Calculated properties

Compound	Functional	Remark	Calculated energy gap including band-tail states [eV]
amorphous Ga-Sn-Zn oxide (Ga:Sn:Zn = 1:2:4)	DD-RSH-CAM (Thomas-Fermi range)	a learned potential made the glass; this method's gaps are too wide, to judge by measurements; larger cells give narrower gaps	4.21
amorphous In2O3 (in cells of 150 atoms)	DD-RSH-CAM (Thomas-Fermi range)	a learned potential made the glass; this method's gaps are too wide, to judge by measurements; larger cells give narrower gaps	3.13